Computed values

[rev-vdW-DF2//r2SCAN+rVV10] SiO2(101) (α-cristobalite, 4.9 single silanols/nm²), reaction Ta-O-H* + SiCl4 → Ta-O-SiCl3* + HCl (next cycle's ligand exchange; following O-H* + TaCl5 → O-TaCl4* + HCl and then O-TaCl4* + H2O → O-TaCl3(OH)* + HCl and then O-TaCl3(OH)* + H2O → O-TaCl2(OH)2* + HCl and then O-TaCl2(OH)2* + H2O → O-TaCl(OH)3* + HCl and then O-TaCl(OH)3* + H2O → O-Ta(OH)4* + HCl; the grafted Ta is bonded to one O and one OH of the surface), in-plane supercell area of 1.63 nm² (remark: r2SCAN+rVV10 missed its lab check on barriers): activation energy, greatest rise from a minimum to a saddle point = 0.54 eV, ΔE‡ relative to separated reactants = 0.02 eV, activation energy of the back reaction from an intermediate = 1.21 eV, overall ΔE‡ including the desorption step (greatest rise from any state to any that follows it) = 0.84 eV
[PBEsol on HSE06 geometries] monoclinic hafnium oxide (P2_1/c), Sr_Hf–W_Hf complex, charge -1, spin 1/2, about C1 symmetry, nucleus: Hf with 7 O at 2.06 to 2.26 Å, 3.45 Å from the atom with the most spin (remark: hardly checked against measurements for such a metal; the isotropic part lacks core polarization): Hf-177 isotropic HFCC = 10.1 MHz, ¹⁷⁷Hf dipolar HFC A_dip (A∥ = A_iso + 2A_dip) = -0.21 MHz